Calculated properties

amorphous HfO₂ surface at a coverage of 6.7 OH per nm², surface Hf atom (bonded to 7 O, and to F of the adsorbate; 1.6 Å below the adsorbate-free surface's top heavy atom) beside intact adsorbed SiF2, coverage 0.84 × 10¹⁴ cm⁻²; r²SCAN ΔSCF on r²SCAN+rVV10 geometries (remark: its lab check passed, but had no case like this; one small patch, and a learned potential made the glass; its calibration, in a metal, may not carry over; less sure for a transition metal in a compound); Hf 4f7/2 core-level binding energy (CLBE, from the surface's pre-adsorption vacuum level, aligned to one measured peak): 21.52 eV